C-type yttrium(III) oxide, Ni at the Y position (Ni_Y), charge 0, spin 1/2, on the Y site with 6 O at a mean 2.28 Å, about Ci symmetry, nucleus: Ni with 4 O at 2.00 Å, part of the defect and with the most spin; PBEsol on HSE06 geometries (remark: transition-metal guests' couplings missed their lab check; the orbital term is left out, and may be large); axial ⁶¹Ni hyperfine coupling b (A∥ = a + 2b) -62.9 MHz